formula & space group & case & functional & surface energy per unit area [J/m^2] \\
\hline
V$_{9}$Fe$_{3}$Ga$_{4}$(001) & Pm & - & r2SCAN & 2.20 \\
Zn16Si7CO32 & Cm & (011) surface & r2SCAN & 0.82 \\
Mg$_{8}$Hg$_{8}$Zn$_{16}$OS$_{31}$(010) & Cm & - & r2SCAN & 0.47 \\
Mn$_{3}$Ni$_{12}$Sb(114) & P4/mmm & - & r2SCAN & 1.93 \\
SrCu$_{2}$Sn$_{2}$(40-1) & C2/m & - & r2SCAN & 0.62 \\
CaSc$_{2}$Se$_{4}$(011) & P2/m & - & r2SCAN & 0.57 \\
Sr5Mo2N7 & P-1 & (101) surface & r2SCAN & 0.84 \\
CsCl-type BaS(111) & - & - & r2SCAN+rVV10 & 0.69 \\